Computed values

Compound; Case; Method; Remark; ¹⁷O quadrupolar coupling constant C_Q [MHz]
amorphous InGaZnO4 (cooled at 270 K/ps); "O atom (bonded to 3 In; 3.82 Å from the defect) at an O vacancy holding two H (charge 0; as two H on metals; the missing O was bonded to 2 In, 1 Ga and 1 Zn; nearest metals Ga at 1.8 Å, In at 2.2 Å, In at 2.3 Å, Zn at 2.3 Å and In at 3.6 Å)"; HSE06 on r2SCAN geometries; "such values missed their lab check; a learned potential made the glass; the sign means little, as η is near 1"; -4.21